Compound; Symmetry; Theory; Calculated energy band gap [eV]
AlIn5P6; #156; r2SCAN+D3(BJ); 1.20